We ran r2SCAN meta-GGA on Mg2 Ni3 P1 (R-3m) and found that its phonon-limited resistivity at 300 K along the best direction in r2SCAN, with any correction for spin-orbit coupling is 9.18 μΩ cm.
We ran r2SCAN meta-GGA on Cu3 Mg2 Zn1 (P6_3/mmc) and found that its computed band gap is 0.0 eV.
When Ag1 Hf4 Pd1 (P4/mmm) is calculated with r2SCAN meta-GGA, the root-mean-square Fermi velocity is 4.18 10⁵ m/s, the plasma frequency along a is 4.10 eV, the plasma frequency along b is 4.10 eV and the plasma frequency along c is 2.80 eV.
We ran harmonic phonons (r2SCAN, with PBEsol+U's Born charges) on Mo1 N4 Sc3 (P2/c) and found that its lowest optical phonon at Γ (negative if imaginary) by r2SCAN is 47 cm⁻¹, its highest phonon at Γ without the LO shift by r2SCAN is 640 cm⁻¹, its lowest phonon among the waves that double the cell (negative if imaginary) by r2SCAN is -10 cm⁻¹, its most imaginary phonon (negative, or 0 if there is none) by r2SCAN is -10 cm⁻¹ and its top of the phonon spectrum by r2SCAN is 661 cm⁻¹.
We ran the Bethe-Salpeter equation for an X-ray absorption spectrum (on r2SCAN's bands) on ordered Sn0.5Ge0.5O2 (Cmmm) (remark: at one of O's 2 sites) and found that its cross-section at the first peak of the O K edge by the Bethe-Salpeter equation is 1.93 Mb.
We ran r2SCAN meta-GGA on Fe2 Ir1 (I4/mmm) and found that its magnetic moment is 2.3 μB per atom.
When O1 Sb3 Sr3 Ta1 (Pnma) is calculated with AMSET without the carriers' screening of phonons (r2SCAN's bands fitted to HSE06's, with spin-orbit coupling), the share of polar phonons in the pure crystal's scattering of holes at 600 K is 97 %, the ratio of the best axis's peak power factor with holes at 600 K by AMSET to the worst axis's at that doping is 11.6, the peak power factor with holes at 600 K by AMSET along the best axis is 7.4 μW/(cm K²), the conductivity with 10¹⁹ holes per cm³ at 600 K by AMSET is 9 S/cm and the mobility with 10¹⁹ holes per cm³ at 600 K by AMSET is 6 cm²/(V s).
When As2 La1 (P2_1/c) is calculated with HSE06 hybrid DFT, the computed band gap is 0.4 eV.
When ordered In0.75Ga0.25Sb (P-43m) is calculated with r2SCAN+rVV10, harmonic, the lowest optical phonon at Γ (negative if imaginary) by r2SCAN is 39 cm⁻¹, the highest phonon at Γ without the LO shift by r2SCAN is 198 cm⁻¹, the lowest phonon among the waves that double the cell (negative if imaginary) by r2SCAN is 33 cm⁻¹, the most imaginary phonon (negative, or 0 if there is none) by r2SCAN is 0 cm⁻¹, the top of the phonon spectrum by r2SCAN is 205 cm⁻¹ and the mean phonon frequency by r2SCAN is 124 cm⁻¹.
When Y3CuGeSe7 (P63) is calculated with phonons at Γ and the response to a field (r2SCAN+rVV10), the static permittivity, as AMSET was given it is 16.4 and the polar phonon's effective energy is 24 meV.
We ran HSE06 hybrid DFT on ordered ZnTe0.75Se0.25 (P-43m) and found that its formation energy is -0.7 eV per atom.
We ran r2SCAN meta-GGA on Hf1 N6 Sr7 (Pbcn) and found that its shear modulus is 30 GPa and its Young's modulus is 76 GPa.
When the (10-12) surface of Ti4GaC3 (P63/mmc) is calculated with r2SCAN meta-GGA, the surface energy is 2.4 J/m².
When Ag1 Cd1 Ga1 Te3 (Cc) is calculated with HSE06 hybrid DFT, the computed band gap is 1.0 eV.
When the (010) facet of Co4 Mn1 Th1 (Cmmm) is calculated with r2SCAN meta-GGA, the surface energy is 1.7 J/m².
When Mg2Ta2O7 (C2/m) is calculated with r2SCAN meta-GGA (remark: without LO-TO splitting), the highest zone-center phonon is 958 cm⁻¹.
We ran HSE06 with spin-orbit coupling where it matters, at 300 K on ordered Cd0.25Zn0.75O (P3m1) and found that its density-of-states mass of the holes in HSE06 is 4.07 mₑ.
We ran r2SCAN+rVV10 on Sc2 Se2 Te1 (Immm) and found that its formation energy is -1.8 eV per atom.
When Ag1 Ba1 In2 Sn1 (I4mm) is calculated with r2SCAN meta-GGA, the density is 6.92 g/cm³, the energy above competing phases is -26 meV/atom, the cohesive energy is 3.09 eV/atom and the states at Fermi level is 0.23 per eV per atom.
When Ti3Pd4Zn4 (C2/m) is calculated with r2SCAN meta-GGA, the shear modulus is 42 GPa and the Young's modulus is 115 GPa.
We ran r2SCAN meta-GGA on Cu4 Si1 Sr1 (Cmmm) and found that its formation energy is -0.2 eV per atom.
We ran anisotropic Eliashberg theory in r2SCAN on ordered Zr0.25Ti0.75N (Cmmm) and found that its superconducting temperature by anisotropic Eliashberg theory in r2SCAN, with any correction for spin-orbit coupling is 14.0 K.
We ran r2SCAN meta-GGA on the (110) surface of TaNbO4 (C2/m) and found that its surface energy is 1.1 J/m².
We ran Boltzmann equation in r2SCAN+rVV10, with Cl's mass set to 126.9 on Cl3 Nd1 Y1 (C2/m) (temperature: 300, mass of: Cl, mass: 126.9) and found that its share of the lattice thermal conductivity that is tunnelling between modes at 300 K by the Boltzmann equation in r2SCAN, with one element's mass changed is 4.00 %, its share of the heat-carrying phonons' scattering that is by four-phonon collisions at 300 K by the Boltzmann equation in r2SCAN, with one element's mass changed is 5.7 %, its free path beyond which half of the heat is carried at 300 K by the Boltzmann equation in r2SCAN, with one element's mass changed is 29.4 nm, its lattice thermal conductivity along a at 300 K by the Boltzmann equation in r2SCAN, with one element's mass changed is 1.48 W/(m K), its lattice thermal conductivity along b at 300 K by the Boltzmann equation in r2SCAN, with one element's mass changed is 3.45 W/(m K) and its lattice thermal conductivity along c at 300 K by the Boltzmann equation in r2SCAN, with one element's mass changed is 1.39 W/(m K).